Calculated properties

## Bi$_{8}$Te$_{3}$S$_{9}$ (Pm)
r²SCAN+D3(BJ) results
remark: doubtful: the cell and its end members may not have kept one structure
mixing enthalpy with respect to Pnma Bi$_{2}$S$_{3}$ and Pnma Bi$_{2}$Te$_{3}$: 21.66 meV/atom